Computed values

At the r2SCAN+rVV10 level, amorphous Sb43Te57 (remark: a learned potential made the glass; its conductivities tend to be high) shows a Cahill-Pohl minimum thermal conductivity at 300 K of 0.23 W/(m K), a Cahill-Pohl minimum thermal conductivity at high temperature of 0.24 W/(m K), a longitudinal speed of sound of 2.22 km/s and a transverse speed of sound of 1.17 km/s.